Calculated properties

compound; system; method; remark; result
hydrogen-covered silicon (001)-2×1 surface containing rebonded SB steps; "reaction Ge2H6(g) + H* → GeH3* + GeH4(g) (exchange with a surface group; the molecule's Ge atom gives one of its own H atoms to the leaving group, and takes the surface's) at a surface Si atom that is rebonded to a step, 4.73 nm² cell"; rev-vdW-DF2//r2SCAN+rVV10; not checked against measurements; "adsorption energy before reaction, E(adsorbed) − E(separated) -0.36 eV; energy of the separated products relative to the separated reactants -0.16 eV; ΔE_rxn from the separated reactants to the adsorbed products, prior to desorption -0.38 eV; energy required to desorb the gaseous product 0.22 eV"
amorphous SiO2 with a surface OH concentration of 4.1 per nm²; reaction O-H* + SiH4 → O-SiH3* + H2 (first ligand exchange), 1.45 nm² cell; RPBE//r2SCAN+rVV10; "not checked against measurements; one patch of a glass that a learned potential made"; "adsorption energy before reaction, E(adsorbed) − E(separated) 0.14 eV; energy of the separated products relative to the separated reactants -0.54 eV; reaction energy ΔE, separated reactants → separated products, at the most favorable site found -0.58 eV; ΔE_rxn from the separated reactants to the adsorbed products, prior to desorption -0.54 eV; energy required to desorb the gaseous product 0.00 eV"